First-principles data

ZrRhGa [P-62m, No. 189] | HSE06 | electronic density of states near the Fermi level (within about 0.2 eV) 0.479 states/eV per atom
Mg5In2Ga(1 0 0) surface [I4/mmm, No. 139], t_film = 8.9 Å | HSE06 (remark: doubtful) | electronic density of states near the Fermi level (within about 0.2 eV) 0.334 states/eV per atom
CuGe2As3(0 1 0) surface [Imm2, No. 44], t_film = 11.8 Å | PBEsol | electronic density of states near the Fermi level (within about 0.2 eV) 0.187 states/eV per atom
Au4CuGa [Cmmm] | HISS+SOC | electronic density of states near the Fermi level (within about 0.2 eV) 0.230 states/eV per atom
Sc2PdCu2, slab cut parallel to the (110) plane, ~12 Å thick, indexed on the ordered crystal's axes, outermost Cu replaced by Au | HSE06 | electronic density of states near the Fermi level (within about 0.2 eV) 0.433 states/eV per atom
CrIr(1 0 0) surface [Pmma, No. 51], t_film = 10.4 Å | r²SCAN | electronic density of states near the Fermi level (within about 0.2 eV) 1.007 states/eV per atom
B11 TiAg(1 0 1) surface [P4/nmm, No. 129], t_film = 8.1 Å | HSE06 (remark: doubtful) | electronic density of states near the Fermi level (within about 0.2 eV) 0.513 states/eV per atom
Y3ZnGa2 [P4/mmm] | r²SCAN (remark: doubtful) | electronic density of states near the Fermi level (within about 0.2 eV) 0.456 states/eV per atom
Mg2Pt(1 0 1) surface [I4/mcm, No. 140], t_film = 10.5 Å | r²SCAN (remark: doubtful) | electronic density of states near the Fermi level (within about 0.2 eV) 0.379 states/eV per atom
Co2Pt7 [Fmmm, No. 69] | HSE06 | electronic density of states near the Fermi level (within about 0.2 eV) 0.462 states/eV per atom | electron spin polarization in an energy window around E_F 2.70 % | maximum local spin moment 2.489 μB
4H hexagonal silver(11-20) surface, t_film = 4.3 Å | PBEsol (remark: doubtful) | electronic density of states near the Fermi level (within about 0.2 eV) 0.475 states/eV per atom
BaCu [R-3m], (11-20) surface, 8.7 Å film | r²SCAN | electronic density of states near the Fermi level (within about 0.2 eV) 0.679 states/eV per atom
Ti3Cu2O [P4132], (001) surface, 10.0 Å film | BEEF-vdW | electronic density of states near the Fermi level (within about 0.2 eV) 1.029 states/eV per atom
Ca3Mg4 [P63/m], (0001) surface, 8.2 Å film | rMS-RPBEl | electronic density of states near the Fermi level (within about 0.2 eV) 0.868 states/eV per atom
ZrRuSb(1 1 0) surface [F-43m, No. 216], t_film = 19.9 Å | r²SCAN | electronic density of states near the Fermi level (within about 0.2 eV) 1.107 states/eV per atom
MgRh2, slab cut parallel to the (10-10) plane, ca. 13 Å thick, outermost magnesium exchanged for indium | HSE12s | electronic density of states near the Fermi level (within about 0.2 eV) 0.409 states/eV per atom
MgRhZn [I4/mmm, No. 139] | LDA | electronic density of states near the Fermi level (within about 0.2 eV) 0.435 states/eV per atom
YNiAl3(0 0 1) surface [Pnma, No. 62], t_film = 5.3 Å | r²SCAN | electronic density of states near the Fermi level (within about 0.2 eV) 0.574 states/eV per atom
Mg3IrAu2(1 1 0) surface [P4/mmm, No. 123], t_film = 13.4 Å | r2SCAN+SOC | electronic density of states near the Fermi level (within about 0.2 eV) 0.385 states/eV per atom
CoCu4Al5(0 1 0) surface [C2/m, No. 12], t_film = 8.0 Å | HISS (remark: doubtful) | electronic density of states near the Fermi level (within about 0.2 eV) 0.295 states/eV per atom
Fe8N(1 0 1) surface [I4/mmm, No. 139], t_film = 4.1 Å | r2SCAN+SOC | electronic density of states near the Fermi level (within about 0.2 eV) 0.879 states/eV per atom | maximum local spin moment 2.988 μB | maximum absolute m_orb over all atomic sites 0.056 μB
Mg4Pt2GaGe, slab cut parallel to the (11-20) plane, around 11 Å in thickness, indices relative to the ordered structure's axes | PBEsol (remark: doubtful) | electronic density of states near the Fermi level (within about 0.2 eV) 0.399 states/eV per atom
HfTi2Sb(0 0 1) surface [Cmcm, No. 63], t_film = 7.8 Å | PBEsol | electronic density of states near the Fermi level (within about 0.2 eV) 1.370 states/eV per atom
CaLaNi4Ge2(11-20) surface [P-6m2, No. 187], t_film = 8.1 Å | r²SCAN (remark: doubtful) | electronic density of states near the Fermi level (within about 0.2 eV) 0.739 states/eV per atom